Calculated properties

amorphous HfO2 with 6.7 OH per nm², tetrakis(tert-butoxo)hafnium adsorbed on a full inhibitor layer of butylphosphonic acid (bound by BuPO3H2 + OH* → PC4H10O3* + H2O; 3.3 per nm²), 1.19 nm² cell, gas at 10 Pa; transition-state theory on ωB97M-V//r²SCAN+rVV10 (remark: not checked against measurements; crowded by its periodic images; one patch of a glass that a learned potential made; with estimated vibrations); base-10 logarithm of the equilibrium fractional coverage of the intact adsorbate at 250 °C, without reactions: -6.8
pristine Cu(111), MoO2Cl2 adsorbed on a full inhibitor layer of butanethiol (bound by BuSH → C4H9S* + ½ H2; 6.1 per nm²), less one molecule per cell,, 1.48 nm² supercell, gas pressure 10 Pa; transition-state theory on rev-vdW-DF2//r²SCAN+rVV10 (remark: not checked against measurements; the inhibitors move aside, over an unknown barrier; with estimated vibrations); base-10 logarithm of the equilibrium fractional coverage of the intact adsorbate at 400 °C, without reactions: -7.6
amorphous SiO2 with 4.1 OH per nm², tetrakis(tert-butoxo)hafnium adsorbed on a full inhibitor layer of acetic acid (bound by AcOH + OH* → C2H3O2* + H2O; 3.4 per nm²), less one molecule per cell,, 1.45 nm² cell, gas at 10 Pa; transition-state theory on optB88-vdW//r²SCAN+rVV10 (remark: not checked against measurements; one patch of a glass that a learned potential made; the slab has a lower form; with estimated vibrations); base-10 logarithm of the equilibrium fractional coverage of the intact adsorbate at 250 °C, without reactions: -5.6
amorphous Al<sub>2</sub>O<sub>3</sub> with 7.2 OH/nm², bis(ethylcyclopentadienyl)ruthenium adsorbed on a full inhibitor layer of acetylacetone (enol) (bound by Hacac + OH* → C5H7O2* + H2O; 3.6 per nm²), less one molecule per cell,, 1.11 nm² supercell, gas pressure 10 Pa; transition-state theory on r²SCAN+rVV10 (remark: not checked against measurements; one patch of a glass that a learned potential made; the slab has a lower form; with estimated vibrations); base-10 logarithm of the equilibrium fractional coverage of the intact adsorbate at 250 °C, without reactions: -7.9